Task: estimate the HSE06 on r²SCAN geometries result for an O atom (bonded to 1 In, 1 Ga and 2 Zn; 2.90 Å from the defect) at interstitial H (charge +1; as a hydroxyl; nearest metals Zn at 2.3 Å, Zn at 2.4 Å, Zn at 2.5 Å, In at 2.5 Å and In at 2.7 Å) in am-InGaZnO4 (remark: such values missed their lab check; a learned potential made the glass).
Answer: quadrupole coupling C_Q of ¹⁷O -2.95 MHz